Li₂NbO₆Ta (R3, no. 146), under uniaxial strain of +3% in the [0001] direction, other dimensions fixed
functional: DFT (PBE)
mean distance to the nearest neighbour: 1.944 Å
shortest distance from O to its first shell of neighbours: 1.896 Å
longest distance from O to its first shell of neighbours: 2.328 Å

Li₂O₆SeZr (R3̄, no. 148), fixed Li₂ZrTeO₆ cell
functional: r2SCAN meta-GGA
mean distance to the nearest neighbour: 1.898 Å
mean distance from the Se site to its 6 nearest neighbours: 1.819 Å

S₃SeZn₄ (P3m1, no. 156), (0001) plane strained biaxially by +2%, remaining dimensions unchanged
functional: DFT (PBE)
mean distance to the nearest neighbour: 2.393 Å
shortest distance from S to its first shell of neighbours: 2.372 Å
longest distance from S to its first shell of neighbours: 2.416 Å

InPb₂ (I4/mmm, no. 139), fixed Hg₂In cell
functional: DFT (PBEsol)
mean distance to the nearest neighbour: 3.121 Å
mean distance from the Pb site to its 14 nearest neighbours: 3.374 Å

Sc5AlIn2N8 (P2), -2.25% biaxial strain in the (001) plane, other dimensions held
functional: DFT (PBEsol)
mean distance to the nearest neighbour: 2.144 Å
shortest distance from In to its first shell of neighbours: 2.234 Å
longest distance from In to its first shell of neighbours: 2.377 Å

In2Pd3Ge (R-3m), on the lattice of Ca2Pd3Ge
functional: DFT (PBE)
mean distance to the nearest neighbour: 2.765 Å
mean distance from the In site to its 16 nearest neighbours: 3.244 Å

Rb2CdF2Cl2 (P4/mmm), on the lattice of K2CdF2Cl2
functional: r2SCAN+D3(BJ)
mean distance to the nearest neighbour: 2.552 Å
mean distance from the Rb site to its 8 nearest neighbours: 3.100 Å

Cs2Cu2Br3Cl3 (Fmm2), on the lattice of Cs2Au2Br3Cl3
functional: DFT (PBEsol)
mean distance to the nearest neighbour: 2.537 Å
mean distance from the Cu site to its first shell of neighbours: 2.264 Å

Ti3PtAl4 (Pm), on the lattice of Ti3PtSi4
functional: DFT (PBEsol)
mean distance to the nearest neighbour: 2.493 Å
mean distance from the Al site to its 9 nearest neighbours: 2.568 Å

CsCl-type AgZn, [001], [110] shear strain component = +1.5%
functional: r2SCAN meta-GGA
mean distance to the nearest neighbour: 2.702 Å
shortest distance from Zn to its first shell of neighbours: 2.702 Å
longest distance from Zn to its first shell of neighbours: 2.740 Å

Ti2VTa2C5 (R-3m), +3% biaxial strain in the (0001) plane, other dimensions held
functional: DFT (PBE)
mean distance to the nearest neighbour: 2.215 Å
shortest distance from C to its first shell of neighbours: 2.179 Å
longest distance from C to its first shell of neighbours: 2.260 Å

L12 CoPd₃, fixed Pd₃Ir cell
functional: DFT (PBE)
mean distance to the nearest neighbour: 2.768 Å
mean distance from the Co site to its 12 nearest neighbours: 2.768 Å

As₅In₆P (Cm, no. 8), (100) plane strained biaxially by -4.5%, remaining dimensions unchanged
functional: r2SCAN meta-GGA
mean distance to the nearest neighbour: 2.539 Å
shortest distance from As to its first shell of neighbours: 2.555 Å
longest distance from As to its first shell of neighbours: 2.570 Å

CdHgTe₅Zn₃ (Cm, no. 8), under uniaxial strain of +3% in the [001] direction, other dimensions fixed
functional: DFT (PBEsol)
mean distance to the nearest neighbour: 2.692 Å
shortest distance from Hg to its first shell of neighbours: 2.830 Å
longest distance from Hg to its first shell of neighbours: 2.836 Å

AlCoNiPt (P4mm, no. 99), fixed TiCoNiAl cell
functional: DFT (PBE)
mean distance to the nearest neighbour: 2.507 Å
mean distance from the Pt site to its 14 nearest neighbours: 2.760 Å

Li₃NbO₄ (Pnma, no. 62), fixed Li₃VO₄ cell
functional: r2SCAN meta-GGA
mean distance to the nearest neighbour: 1.854 Å
mean distance from the Nb site to its 4 nearest neighbours: 1.846 Å

CGe₂PbZr₂ (I4̄m2, no. 119), fixed SnZr₂CGe₂ cell
functional: DFT (PBEsol)
mean distance to the nearest neighbour: 2.415 Å
mean distance from the Pb site to its 4 nearest neighbours: 2.669 Å

InGaNAs (P3m1), +2.4% uniaxial strain along [11-20], other dimensions held
functional: DFT (PBEsol)
mean distance to the nearest neighbour: 2.203 Å
shortest distance from As to its first shell of neighbours: 2.376 Å
longest distance from As to its first shell of neighbours: 2.692 Å

SrMn2As2 (P-3m1), +2% biaxial strain in the (0001) plane, other dimensions held
functional: DFT (PBEsol)
remark: not the ground state
mean distance to the nearest neighbour: 2.530 Å
shortest distance from Mn to its first shell of neighbours: 2.385 Å
longest distance from Mn to its first shell of neighbours: 2.450 Å

GePb (F4̄3m, no. 216), fixed PbSn cell
functional: DFT (PBE)
mean distance to the nearest neighbour: 2.972 Å
mean distance from the Ge site to its 4 nearest neighbours: 2.972 Å

AlGaIn₂O₆ (P6̄m2, no. 187), under uniaxial strain of +2.25% in the [0001] direction, other dimensions fixed
functional: DFT (PBEsol)
mean distance to the nearest neighbour: 1.984 Å
shortest distance from Al to its first shell of neighbours: 1.900 Å
longest distance from Al to its first shell of neighbours: 1.908 Å

Co₃Pd₂Si₁₀ (C2/m, no. 12), fixed Co₃Ni₂Si₁₀ cell
functional: DFT (PBEsol)
mean distance to the nearest neighbour: 2.236 Å
mean distance from the Pd site to its 8 nearest neighbours: 2.387 Å

Ga₄P₃Sb (Amm2, no. 38), fixed In₄P₃Sb cell
functional: DFT (PBE)
mean distance to the nearest neighbour: 2.590 Å
mean distance from the Ga site to its 4 nearest neighbours: 2.657 Å

A-La₂O₃, (0001) plane strained biaxially by +3%, remaining dimensions unchanged
functional: DFT (PBE)
mean distance to the nearest neighbour: 2.504 Å
shortest distance from O to its first shell of neighbours: 2.428 Å
longest distance from O to its first shell of neighbours: 2.807 Å